interstitial H near the interface of SiO2 on Si(001), 0.5 Å into the Si from interface 1, bonded to 1 O at charge +1, bonded to 1 Si at charge -1
functional: HSE06
remark: one site in one model; its depth differs with its charge
spin-only total magnetic moment of the supercell, charge state -1: 0.00 Bohr magnetons
nearest-neighbour distance of the H atom (H–Si), q = -1: 1.683 Å
partial charge of the hydrogen atom from intrinsic atomic orbitals, charge state -1: -0.29 e

extra O atom at an interstitial site near the amorphous HfO2/amorphous In2O3 interface, inside the amorphous In2O3 film, 5.0 Å off interface 2, +2 state bonded to 2 indium and 1 oxygen, -2 state bonded to 3 indium
functional: HSE06
remark: one site in one model
spin-only total magnetic moment of the supercell, charge state -1: 1 Bohr magnetons
nearest-neighbour distance of the O atom (O–In), q = -1: 2.120 Å
partial charge of the oxygen atom from intrinsic atomic orbitals, charge state -1: -0.83 e
largest local magnetic moment by Hirshfeld analysis, on O, charge state -1: 0.69 Bohr magnetons

one Ne atom on free-standing monolayer 1H-WSe2 with one Se vacancy in the upper face, in its physisorption well on the upper side
functional: r2SCAN+rVV10
M_tot (spin): 0.00 Bohr magnetons

free-standing single layer of 1T-HfS2 with one adsorbed hafnium atom
functional: HSE06
remark: the spin is unsure; such sites, shapes and spins missed their lab check
net spin magnetic moment (q = +2): 2 Bohr magnetons
net spin magnetic moment (q = +1): 3 Bohr magnetons